Rb2Pa2PuTe6 in C2/m, monoclinic by r2SCAN+rVV10 → μ_Pa 1.21 μ_B, μ_Pu 5.26 μ_B